{"formula": "Nb2CSi", "sg": "P63/mmc", "case": "Hf substituting for Nb, 1 in 16", "xc": "AM05", "DOS within ~0.4 eV of E_F [states/eV per atom]": 0.382}
{"formula": "Cs4RuO4", "sg": "I4/m", "case": "(001) surface, 8.8 Å film", "xc": "r²SCAN", "remark": "not the ground state", "largest local magnetic moment (spin contribution) [μB]": 1.184}
{"formula": "TiTa", "sg": "Cmmm", "xc": "HSE12", "DOS within ~0.2 eV of E_F [states/eV per atom]": 0.944}
{"formula": "BaNi4O8", "sg": "R-3m", "case": "Mg substituting for Ni (site 2 of 2), 1 in 8", "xc": "r²SCAN", "DOS within ~0.4 eV of E_F [states/eV per atom]": 0.284, "near-E_F spin polarization [%]": 30.71, "total spin moment m_s of the cell [μB]": 1.995}
{"formula": "GdPtP", "sg": "P-6m2", "case": "(11-20) surface, 4.1 Å film", "xc": "HSE06", "DOS within ~0.2 eV of E_F [states/eV per atom]": 0.215, "near-E_F spin polarization [%]": 53.44, "largest local magnetic moment (spin contribution) [μB]": 7.065}
{"formula": "ScHf5N6", "sg": "C2/m", "case": "S incorporated on the N sublattice (site 1 of 2), 1 in 18", "xc": "r²SCAN", "lattice parameter along the a axis [Å]": 5.579, "length of lattice vector b [Å]": 9.673, "c-axis length [Å]": 5.584, "average of the 6 shortest interatomic distances from the doping site [Å]": 2.443, "change in average atomic volume [%]": 2.708}
{"formula": "BaPd2Ag4", "sg": "I4/mmm", "xc": "LDA", "DOS within ~0.2 eV of E_F [states/eV per atom]": 0.332}
{"formula": "yttrium sulfide", "sg": "Pnma", "case": "(010) surface, 3.8 Å film", "xc": "HSE06", "theoretical E_gap [eV]": 3.81, "experiment": "bulk Y2S3 (monoclinic, P21/m): band gap = 2.58 eV"}
{"formula": "La2Pd3IrSn4", "sg": "P-4m2", "case": "neutral Sn vacancy (site 1 of 3), 30-atom cell, from the pure elements", "xc": "HSE06", "remark": "doubtful: it includes the strain energy of another functional's geometry", "E_f [eV]": 2.42}
{"formula": "LaPd2SbP", "sg": "Cmme", "case": "Cu incorporated on the Pd sublattice (5-fold site), 1 in 12", "xc": "HSE06", "substitution energy [eV]": 1.15}
{"formula": "Ti2TaSn", "sg": "P42/mmc", "case": "Hf incorporated on the Ti sublattice, 1 in 16", "xc": "HSE06", "DOS within ~0.4 eV of E_F [states/eV per atom]": 1.099}
{"formula": "La5CoAu2", "sg": "Pbam", "case": "(100) surface, 13.5 Å film", "xc": "rMS-RPBEl", "remark": "doubtful: it includes the strain energy of another functional's geometry", "specific surface energy [J m⁻²]": 0.60}
{"formula": "Sn2BiSbSeS4", "sg": "Cm", "xc": "PBEsol", "mean atomic volume [Å³/atom]": 25.8}
{"formula": "LiAgC2", "sg": "P-6m2", "xc": "optB88-vdW", "theoretical minimum direct energy gap [eV]": 2.308}
{"formula": "CrMn2Si", "sg": "Fm-3m", "xc": "r²SCAN", "DOS within ~0.2 eV of E_F [states/eV per atom]": 0.637, "average band velocity magnitude at E_F [10⁵ m/s]": 2.390}
{"formula": "MgPb2S3", "sg": "Immm", "case": "(100) surface, 7.9 Å film", "xc": "r²SCAN+rVV10", "ionization energy [eV]": 4.75}